Computed values

* O/TaSi₂(101̄2) adlayer system with atomic O on the Si termination, surface cell area 1.53 nm²: rev-vdW-DF2 (remark: not checked against measurements) mean formation energy per adsorbate at 0.7 per nm², against O₂(g) -3.91 eV, mean formation energy per adsorbate at 2.0 per nm², against O₂(g) -3.89 eV
* BH₂I* dissociation to BH₂* + I* at the (111) surface of molybdenum: r2SCAN+rVV10//rev-vdW-DF2 (remark: the same calculation in rev-vdW-DF2 missed its lab check; no saddle was found on the path; a reactant or product has no intact minimum) Ea,app along the proposed path (gas-phase reactant as reference) -0.69 eV
* diamond cubic Si (space group Fd-3m), Pt on Si's site next to interstitial H, charge -1, C1 but nearly Cs symmetry: HSE06 at r2SCAN's lattice (remark: the ground state's spin is unsure) H–Pt bond length at the defect (64-site supercell, single k-point) 1.611 Å
* epitaxial Au strained to the in-plane lattice of W(100), 3 ML film: r2SCAN+rVV10 (remark: the slab's magnetism may be an artefact) electronic work function (EWF) 5.04 eV, minimum interatomic distance between the first monolayer and substrate W 2.81 Å, Bader charge q per atom, first atomic layer -0.46 e, magnitude of the Hirshfeld spin moment per top-layer atom 0.00 μ_B, top-layer εd relative to EF -3.36 eV
* bare W(110), surface W atom (bonded to 10 W, and to N of the adsorbate; 0.1 Å above the adsorbate-free surface's top heavy atom; one of 2 alike) beside the adsorbed product of the step SiMe3* → SiMe2* + Me* (earlier: SiMe3(NMe2) dissociates at its bond to NMe2), coverage 0.88 per nm²: r2SCAN on r2SCAN+rVV10 geometries (remark: the product may have lower forms) initial-state Bader charge of W (no core hole) 0.28 e, final-state partial charge on W from Bader analysis, including the charge of the core hole -0.29 e
* dissociation of adsorbed RuH₂(PF₃)₃ into RuH(PF₃)₃* and H* on Al-terminated RuAl(100): RPBE//rev-vdW-DF2 ETS − EIS, with the adsorbed reactant as initial state 0.25 eV
* zinc-blende indium monoantimonide, P interstitial defect (Pᵢ), growth conditions chosen to minimise the dopant's formation energy, P chemical potential -0.3 eV referenced to the element: r2SCAN+rVV10 with HSE06 band edges + a hydrogenic model with r2SCAN's band mass (remark: an unsure finite-size correction; a lower state may be missing; not checked against measurements) energy of formation for net charge 0 with the electron chemical potential at the VBM 2.51 eV
* Be–S pair (neutral atoms, isolated), lowest state found, E(AB) − E(A) − E(B): scalar-relativistic CCSD(T) (remark: not checked against measurements) interaction energy at a separation of 1.4 Å -0.465 eV, interaction energy at a separation of 1.5 Å -2.004 eV